DFT (r2SCAN) gives Sr2MgAu2 (space group P4/mbm) an electronic density of states N(EF) with SO coupling of 0.57 per eV per atom.
DFT (r2SCAN) predicts that HfAuZn (space group P63/mmc) has an electronic density of states N(EF) with SO coupling of 0.39 per eV per atom.
r2SCAN+rVV10 gives TaNb2WTe8 (space group Imm2) an electronic density of states N(EF) with SO coupling of 0.23 per eV per atom.
DFT (r2SCAN) gives Mn2CoPt5 (space group #55) an electronic density of states N(EF) with SO coupling of 0.52 per eV per atom and a SOC-corrected cohesive energy of 5.05 eV atom⁻¹.